Simulation summary

protolytic elimination of HCl from ZnCl2 + CH3OH to form Zn(CH3O)Cl in the gas phase by ωB97X-D3(BJ) → first reactant's reacting Zn–Cl bond length 2.08 angstrom, Zn–Cl Mayer bond order in the first reactant (reacting bond) 1.10, Hirshfeld partial charge on the Zn atom of the first reactant 0.56 e, R_H–O (reacting bond in reactant 2) 0.96 angstrom, MBO(H–O) for the reacting bond in the second reactant 0.98
gaseous ZnCl2(py)⁻, doublet, anion of: dichloro(pyridine)zinc by ωB97X-D3(BJ) → center–ligand internuclear distance R(Zn–Cl) 2.209 angstrom, Zn–N distance 1.925 angstrom, θ(Cl–Zn–Cl) 123 degrees, bond angle ∠(Cl–Zn–N) 118 degrees
gaseous ZnCl(OiPr) by PBE0-D3(BJ) → coordination bond length Zn-Cl, central atom to ligand 2.068 angstrom, coordination bond length Zn-O, central atom to ligand 1.759 angstrom, IAO atomic charge at the Zn centre 1.37 e, q(Zn) of the central atom from Bader analysis 1.16 e
gas-phase abstraction TS for ZnCl2 + H → ZnCl + HCl, on the doublet potential energy surface by ωB97X-D3(BJ) → d(Zn–Cl) of the breaking bond 2.58 angstrom, Mayer bond order of the breaking Zn–Cl bond 0.45, bond-forming H···Cl distance 1.56 angstrom, Mayer bond order of the forming H-Cl bond 0.47
gaseous ZnCl(NEt2), name: chloro(diethylamido)zinc by ωB97X-D3(BJ) → Zn–Cl distance 2.097 angstrom, Zn–N distance 1.808 angstrom, bond angle ∠(Cl–Zn–N) 180 degrees
gaseous ZnCl(hmds), hmds: bis(trimethylsilyl)amido by PBE0-D3(BJ) → coordination bond length Zn-Cl, central atom to ligand 2.076 angstrom, coordination bond length Zn-N, central atom to ligand 1.807 angstrom, IAO atomic charge at the Zn centre 1.35 e, q(Zn) of the central atom from Bader analysis 1.09 e
gaseous [ZnCl(NMe2)]2 by PBE0-D3(BJ) → coordination bond length Zn-Cl, central atom to ligand 2.120 angstrom, coordination bond length Zn-N, central atom to ligand 2.005 angstrom, IAO atomic charge at the Zn centre 1.36 e, q(Zn) of the central atom from Bader analysis 1.12 e, distance between the two central atoms 2.783 angstrom
the product complex of the gas-phase ligand exchange SnCl4 + Zn(C2H5)2 → Sn(C2H5)Cl3 + Zn(C2H5)Cl, singlet by ωB97X-D3(BJ) → separation of the zinc and chlorine atoms between which the reaction forms a bond 2.19 angstrom, Mayer bond order of the Zn–Cl bond formed in the reaction 0.80